Simulation summary

- bare TiN(100), tricarbonyl(cycloheptatriene)molybdenum adsorbed on a full inhibitor layer of ethanol (bound by EtOH → C2H5O* + ½ H2; 6.7 per nm²), less one molecule per cell,, 1.78 nm² cell: transition-state theory on r2SCAN+rVV10 (remark: not checked against measurements; with estimated vibrations) Arrhenius activation energy of molecular desorption (250 °C) 0.56 eV, log10 of the prefactor of molecular desorption in s⁻¹ (250 °C) 17.9, log10 of the rate constant of molecular desorption in s⁻¹ (150 °C) 11.3, log10 of the rate constant of molecular desorption in s⁻¹ (250 °C) 12.6
- amorphous SiO2 with 4.1 F per nm², reaction MoOCl4 → MoOCl4* (with its Mo=O added across a bond of the surface's Si, which opens), 1.45 nm² cell: rev-vdW-DF2//r2SCAN+rVV10 (remark: r2SCAN+rVV10 missed its lab check on barriers; a higher saddle may lie on the way; one patch of a glass that a learned potential made; the slab has a lower form) activation barrier (from the adsorbed state) 1.26 eV, transition-state energy (relative to the separated reactants) 0.71 eV
- amorphous HfO₂ with 6.7 OH per 100 Å² of surface, tetrakis(dimethylamido)hafnium adsorbed on a full inhibitor layer of 1-octanethiol (bound by OctSH + OH* → C8H17S* + H2O; 4.2 per nm²), less one molecule per cell,, lateral cell area: 1.19 nm²: ωB97M-V//r2SCAN+rVV10 (remark: not checked against measurements; one patch of a glass that a learned potential made) molecular adsorption energy (negative if bound) -0.81 eV
- clean tungsten (110) surface, reaction HfCp(NMe2)3 → C11H22HfN3* + H* (by C-H scission; HfCp(NMe2)3 = (cyclopentadienyl)tris(dimethylamido)hafnium) at a full inhibitor layer of 1-octanethiol (bound by OctSH → C8H17S* + ½ H2; 6.1 per nm²), lateral cell area: 1.48 nm²: rev-vdW-DF2//r2SCAN+rVV10 (remark: not checked against measurements; from a constrained structure, not a true saddle; the inhibitors move aside, over an unknown barrier) transition-state energy (relative to the separated reactants) 13.61 eV, activation barrier (from the adsorbed state) 14.05 eV, shift of the transition-state energy by the inhibitor (inhibited less uninhibited surface, each at its best site) 16.28 eV